DFT (PBEsol) gives substitutional scandium on the titanium site (next to 3 In, 8 Pd and 3 Ti) in Ti2Pd3In in P-3m1 (substitution level 1/12) a N(E) within ~0.4 eV of EF of 0.927 states/eV per atom.

HSE06 hybrid DFT predicts that the (100) surface of Ir4Pt5 in I4/mmm (8.2 Å film) (remark: doubtful: it includes the strain energy of another functional's geometry) has a surface formation energy of 2.31 J m⁻².

HSEsol predicts that the (010) surface of Sr4O3F2 in C2/m (3.6 Å film) has a calculated band-gap energy of 3.16 eV.

vdW-DF predicts that substitutional strontium on the barium site (site 2 of 2) in Ba2SiTe4 in P21/m (substitution level 1/8) has a calculated largest energy gap near the Fermi level of 1.229 eV and a calculated HOMO-LUMO energy gap ΔEHL of 1.229 eV.

r²SCAN+rVV10 gives the (100) surface plane of TaRhNiZn in I-4m2 (thickness t = 3.9 Å) a surface formation energy of 2.57 J m⁻².

HISS gives orthorhombic perovskite SrNbO3 a calculated band-gap energy of 0.00 eV.

WC predicts that Ru substituting for Ti in TiAu4 in C2/m (1 in 6) (remark: doubtful: it includes the strain energy of another functional's geometry) has a substitutional energy of 3.22 eV.

r²SCAN+rVV10+SOC gives TiCoSi in P31m a N(E) within ~0.4 eV of EF of 0.621 states/eV per atom.

HSE06 hybrid DFT gives Ta4Pd in Fmmm a calculated band-gap energy of 0.00 eV.

r2SCAN meta-GGA gives a neutral palladium vacancy (site 1 of 5) in ScVPd14 in P4/mmm (cell size N_atoms = 32) a mean radial shift ⟨Δr⟩ of the defect's first neighbours (negative if inward) of -0.027 angstrom and a maximum displacement of a host atom from its unrelaxed position of 0.036 angstrom.

PET-MAD-S 1.6 (machine-learned potential) gives CsGeTaS5 in P-1 a V/N of 27.4 A^3/atom.

DFT (PBEsol) gives the (100) surface plane of RhGa3 in P42/mnm (thickness t = 16.2 Å) a work function Φ of 4.49 eV.

HSE06 hybrid DFT gives the (110) surface plane of PtPd2Cu in Cmcm (thickness t = 10.8 Å) (remark: doubtful: it includes the strain energy of another functional's geometry) a surface formation energy of 1.82 J m⁻².

HSE06 hybrid DFT predicts that a neutral N vacancy (site 1 of 3) in In3Ga2N5 in Imm2 (30-atom cell, from the pure elements) (remark: doubtful: it includes the strain energy of another functional's geometry) has an E_form of 2.36 eV.

r2SCAN meta-GGA gives Mg5In4Al in P4/mmm a N(E) within ~0.2 eV of EF of 0.341 states/eV per atom.

optPBE-vdW gives a film, in (100) orientation, of MgHfBi (film thickness ca. 11 Å, Miller indices {110} in the underlying tetragonal lattice, Cd substitution at the outermost Mg positions) a N(E) within ~0.2 eV of EF of 0.430 states/eV per atom.

MS1 gives a neutral Ba vacancy in BaPtIrGe2 in I-4m2 (25-atom cell) a N(E) within ~0.4 eV of EF of 0.302 states/eV per atom.

DFT-LDA gives yttrium disulfide (YS2) in C2/m an average electron effective mass of 0.41 m_0.

PET-OMAD-S (machine-learned potential) gives a neutral platinum antisite on the gallium site in CaScPt2Ga2 in P-3m1 (36-atom host supercell, chemical potentials taken from the elemental phases) an E_form of 0.43 eV.

r²SCANh gives Y2LuScO6 in P-6m2 a calculated largest energy gap near the Fermi level of 4.499 eV and a calculated HOMO-LUMO energy gap ΔEHL of 4.499 eV.

DFT (PBEsol) gives Hf2PbC in P63/mmc a N(E) within ~0.2 eV of EF of 0.377 states/eV per atom.

rev-vdW-DF2 gives substitutional germanium on the silicon site in CaRuPtSi2 in I-4m2 (substitution level 1/10) a N(E) within ~0.4 eV of EF of 0.353 states/eV per atom.

vdW-DF-C09 gives Lu2Pt in Pnma (remark: doubtful: it includes the strain energy of another functional's geometry) a ΔEf of -0.95 eV atom⁻¹.

HSE06 hybrid DFT predicts that Zn3PbS4 in Pm-3m (remark: doubtful: it includes the strain energy of another functional's geometry) has an excess enthalpy over a mechanical mixture of Fm-3m PbS and Fm-3m ZnS of 184.4 meV atom⁻¹.

r2SCAN meta-GGA gives the (001) surface of Ru5Pt4 in I4/mmm (5.7 Å film) a N(E) within ~0.2 eV of EF of 1.154 states/eV per atom.

r2SCAN meta-GGA gives InGa6P4As3 in Cm a calculated largest energy gap near the Fermi level of 1.260 eV and a calculated HOMO-LUMO energy gap ΔEHL of 1.260 eV.

r²SCAN+SOC gives the (10-10) surface plane of YScIr in P-62m (thickness t = 18.3 Å) a work function Φ of 2.92 eV.

HSE06 hybrid DFT predicts that the (11-20) surface plane of YAlCO in P63mc (thickness t = 6.9 Å) has a mean distance to the closest neighbouring atom of 1.928 angstrom, a z_max − z_min of the slab's atomic positions of 5.134 angstrom and a shortest interatomic contact of 1.727 angstrom.

HSE06 hybrid DFT predicts that the (001) surface of Rb2Te5 in C2/m (5.1 Å film) has a calculated band-gap energy of 1.35 eV.

MS-B86bl gives VH4O2ICl in Cm (remark: not the ground state; doubtful: it relaxed to a cell whose proportions differ from the given one's by over 8%) a V/N of 17.5 A^3/atom.

mBEEF gives the (11-20) surface plane of LiCaSn in P-6m2 (thickness t = 9.7 Å) a VBM depth below vacuum of 3.56 eV.

HSE06 hybrid DFT predicts that the (100) surface plane of LaPdNiGe2 in P4/nmm (thickness t = 8.4 Å) (remark: doubtful: it includes the strain energy of another functional's geometry) has a surface formation energy of 1.25 J m⁻².